Calculated properties

We ran r2SCAN meta-GGA on K₂Cu₅Te₅ in Cmcm and found that its shear modulus is 12 GPa and its Young's modulus is 32 GPa.
We ran r2SCAN meta-GGA on CoAl₃₅As₃₆ in P3̄m1 and found that its shear modulus is 44 GPa and its Young's modulus is 114 GPa.
We ran r2SCAN meta-GGA on Zr₂AlN in P6₃/mmc and found that its shear modulus is 105 GPa and its Young's modulus is 255 GPa.
We ran r2SCAN meta-GGA on Sr2VCl6 in P321 and found that its shear modulus is 10 GPa and its Young's modulus is 27 GPa.
When CrB-type tantalum monoboride is calculated with r2SCAN meta-GGA, the shear modulus is 228 GPa and the Young's modulus is 547 GPa.
When thallium bismuth ditelluride (TlBiTe₂) in R3̄m is calculated with r2SCAN meta-GGA, the shear modulus is 19 GPa and the Young's modulus is 47 GPa.
We ran r2SCAN meta-GGA on SrCo₂O₄ in Pmmn and found that its shear modulus is 70 GPa and its Young's modulus is 182 GPa.
When Ag₈PdGa₇O₁₆ in C2/m is calculated with r2SCAN meta-GGA, the shear modulus is 45 GPa and the Young's modulus is 123 GPa.
When TlSnS₃ in P1̄ is calculated with r2SCAN+rVV10, the shear modulus is 10 GPa and the Young's modulus is 28 GPa.
We ran r2SCAN meta-GGA on HfNb₂C₂ in Immm and found that its shear modulus is 138 GPa and its Young's modulus is 341 GPa.
We ran r2SCAN meta-GGA on Y₂CoGe₄ in Amm2 and found that its shear modulus is 55 GPa and its Young's modulus is 139 GPa.
We ran r2SCAN meta-GGA on RhInSb in F4̄3m and found that its shear modulus is 29 GPa and its Young's modulus is 80 GPa.